Calculated properties

the surface reaction between Al(CH3)3Cl* and RhCl2* giving Al(CH3)2Cl* and Rh(CH3)Cl2* on rhodium (111) was studied in rev-vdW-DF2 (remark: this method missed its lab check; a pose with a barely broken bond is lower; only an estimate, as no saddle converged; further bonds break past the saddle), where its E$_{TS}$ − E$_{IS}$, with the reactants adsorbed separately as the initial state equals 0.16 eV.